DFT results

Q: What does r²SCAN+D4 give for As₂SeS₂ in P2₁?
A: The cell volume per atom is 25.8 Å³ per atom.